Calculated properties

We ran DFT-HSE06 on V_O–S complex near the a-HfO$_{2}$/a-In$_{2}$O$_{3}$ interface (0.6 Å into the amorphous In2O3 from interface 1) (remark: one site in one model; a lower state of another sort isn't counted; a lower structure may be missing; the passivant doesn't stay bonded at the defect; includes a wider rearrangement of the stack; not checked against measurements) and found that its passivation ΔE (exothermic negative) for atom exchange with orthorhombic S$_{8}$, Fermi level at mid-gap in amorphous In$_{2}$O$_{3}$ is -3.40 eV and its energy change on passivating with H$_{2}$S and liberating H$_{2}$ (negative if exothermic), E$_{F}$ at mid-gap of amorphous In$_{2}$O$_{3}$ is -2.98 eV.
We ran DFT-r2SCAN on a Ga dangling bond (backed by two As and one O) with added S near the interface of Al2O3 on cation-terminated In0.5Ga0.5As(001) (0.4 Å into the In0.5Ga0.5As from interface 1, the upper cation-terminated (001) face of In0.5Ga0.5As against Al2O3) (remark: one site in one model; the site was built around H, so may be tight; a lower structure may be missing; the passivant also bonds to other atoms; not checked against measurements) and found that its passivation reaction energy (negative if exothermic) exchanging atoms with orthorhombic S8 (Fermi level at mid-gap of In0.5Ga0.5As) is -0.65 eV and its passivation reaction energy (negative if exothermic) from H2S, releasing H2 (Fermi level at mid-gap of In0.5Ga0.5As) is -0.37 eV.
When a near-interface V_O–S defect in the o-Hf$_{0.5}$Zr$_{0.5}$O$_{2}$(100)/a-SiO$_{2}$ stack (0.7 Å into the orthorhombic Hf0.5Zr0.5O2 from interface 1) is calculated with DFT-r2SCAN (remark: one site in one model; a lower state of another sort isn't counted; not checked against measurements), the passivation reaction energy (negative if exothermic) exchanging atoms with orthorhombic S8 (Fermi level at mid-gap of orthorhombic Hf0.5Zr0.5O2) is 0.96 eV and the passivation reaction energy (negative if exothermic) from H2S, releasing H2 (Fermi level at mid-gap of orthorhombic Hf0.5Zr0.5O2) is 1.24 eV.
We ran DFT-HSE06 on an N vacancy plus S close to the interface between SiO$_{2}$ and a polar face of GaN (1.3 Å into the GaN from interface 1, the Ga face, (0001), of GaN against SiO2) (remark: one site in one model; the defect moves or rebonds away from this site; includes a wider rearrangement of the stack; a lower state of another sort isn't counted; its rebonding leaves an atom further out short of a bond; not checked against measurements) and found that its passivation reaction energy (negative if exothermic) exchanging atoms with orthorhombic S8 (Fermi level at mid-gap of GaN) is -1.86 eV and its passivation reaction energy (negative if exothermic) from H2S, releasing H2 (Fermi level at mid-gap of GaN) is -1.43 eV.